DFT results

With PBEsol on HSE06 geometries, we obtain for C substituting for O (CO) in wurtzite ZnO (charge -1, spin 1/2, about C1 symmetry, nucleus: Zn with 1 C at 1.97 Å and 3 O at 2.00 to 2.04 Å, 1.97 Å from the atom with the most spin) an eQV_zz/h (⁶⁷Zn) of -13.2 MHz and an atomic spin population (Voronoi partitioning) of 0.057 electrons.
With r2SCAN on HSE06 geometries, we obtain for a defect pair of Ga on the Zn site and the O self-interstitial (Ga_Zn–O_i) in ZnGaInO4 [P2/m, #10] (Ga and Zn ordered in rows, charge 0, spin 1/2, about C1 symmetry, nucleus: Zn with 6 O at 2.00 to 2.29 Å, 2.29 Å from the atom with the most spin) (remark: this charge is never the stable one) an eQV_zz/h (⁶⁷Zn) of -9.58 MHz and an atomic spin population (Voronoi partitioning) of 0.020 electrons.
With PBEsol on HSE06 geometries, we obtain for a defect pair of substitutional Zn and F in an interstitial position (Zn_Si–F_i) in Si-I (charge 0, spin 1/2, about Cs symmetry, nucleus: Zn with 1 F at 2.07 Å and 3 Si at 2.32 to 2.51 Å, part of the defect, 2.51 Å from the atom with the most spin) an eQV_zz/h (⁶⁷Zn) of -42.1 MHz and an atomic spin population (Voronoi partitioning) of 0.093 electrons.
Calculations on Zn substituting for Al (ZnAl) in α-Al2O3 (charge +1, spin 1, about C3 symmetry, nucleus: Zn with 6 O at 1.93 to 2.08 Å, part of the defect, 2.08 Å from the atom with the most spin) with r2SCAN on HSE06 geometries yield an eQV_zz/h (⁶⁷Zn) of 7.71 MHz and an atomic spin population (Voronoi partitioning) of 0.204 electrons.
With DD-PBE0 on HSE06 geometries, we obtain for Zn substituting for Si (ZnSi) in 4H-SiC (4H polytype, charge +1, spin 3/2, on the hexagonal site of Si, about C3v symmetry, nucleus: Zn with 4 C at 2.06 to 2.08 Å, part of the defect, 2.06 Å from the atom with the most spin) an eQV_zz/h (⁶⁷Zn) of 1.30 MHz and an atomic spin population (Voronoi partitioning) of 0.220 electrons.
Calculations on Zn on Si's site in α-quartz SiO2 [P3221] (charge -1, spin 1/2, about C2 symmetry, nucleus: Zn with 4 O at 1.84 to 1.86 Å, part of the defect, 1.84 Å from the atom with the most spin) with PBEsol on HSE06 geometries yield an eQV_zz/h (⁶⁷Zn) of -20.7 MHz and an atomic spin population (Voronoi partitioning) of 0.158 electrons.
Calculations on Zn substituting for Si (ZnSi) in beta-Si3N4 [P63/m, #176] (charge -1, spin 1/2, about Cs symmetry, nucleus: Zn with 4 N at 1.91 to 1.99 Å, part of the defect, 1.99 Å from the atom with the most spin) with r2SCAN on HSE06 geometries yield an eQV_zz/h (⁶⁷Zn) of 14.9 MHz and an atomic spin population (Voronoi partitioning) of 0.015 electrons.